Simulation summary

crystal	symmetry	system	theory	result
monoclinic ScGe2	No. 15	-	r2SCAN meta-GGA	a-axis lattice constant 3.865 Å; cell parameter along the b axis 15.09 Å; unit-cell edge length c 3.786 Å
In3AlAs3Sb	Pmm2	P substituting for Sb, 1 in 4	r2SCAN meta-GGA	a-axis lattice constant 4.298 Å; cell parameter along the b axis 8.564 Å; unit-cell edge length c 6.082 Å; average nearest-neighbor distance at the 4-coordinate dopant site 2.507 Å; relative change in mean atomic volume -2.146 %
tetragonal RuAl5	No. 140	-	r2SCAN meta-GGA	a-axis lattice constant 6.396 Å; unit-cell edge length c 9.698 Å
Ti4Ir3	P63/m	-	r2SCAN meta-GGA	a-axis lattice constant 7.519 Å; unit-cell edge length c 4.433 Å; ρ 11.76 g cm⁻³; mean nearest-neighbour distance 2.533 Å; min. internuclear distance 2.497 Å